First-principles data

DD-PBE0 on HSE06 geometries run on monoclinic gallium oxide, (Zr_Ga + Fe_Ga) complex, charge +1, spin 5/2, on the Ga site with 6 O at a mean 2.00 Å and the Ga site with 6 O at a mean 2.00 Å, about C1 symmetry, nucleus: Fe with 6 O at 1.92 to 2.18 Å, part of the defect and with the most spin (remark: transition-metal guests' couplings missed their lab check; the orbital term is left out, and may be large) finished: isotropic component of the ⁵⁷Fe A tensor = -21.3 MHz, anisotropic ⁵⁷Fe hyperfine coupling constant b (A∥ = a + 2b) = 0.07 MHz
HSE06 hybrid DFT run on wurtzite gallium nitride, (N_i + Fe_Ga) complex, charge +1, spin 5/2, about C1 symmetry, nucleus: Fe with 5 N at 1.90 to 2.03 Å, part of the defect and with the most spin (remark: transition-metal guests' couplings missed their lab check; a state with opposed spins is lower; not HSE06's ground state; the orbital term is left out, and may be large) finished: isotropic component of the ⁵⁷Fe A tensor = -11.6 MHz, anisotropic ⁵⁷Fe hyperfine coupling constant b (A∥ = a + 2b) = 2.08 MHz
HSE06 hybrid DFT run on HfZrO4 in Pc, Fe on Hf's site, polar orthorhombic phase, Hf and Zr in alternate (001) planes, charge +1, spin 5/2, about C1 symmetry, nucleus: Fe with 6 O at 1.86 to 2.16 Å, part of the defect and with the most spin (remark: transition-metal guests' couplings missed their lab check; a lower, rearranged state exists; the orbital term is left out, and may be large) finished: isotropic component of the ⁵⁷Fe A tensor = -11.9 MHz, anisotropic ⁵⁷Fe hyperfine coupling constant b (A∥ = a + 2b) = 2.40 MHz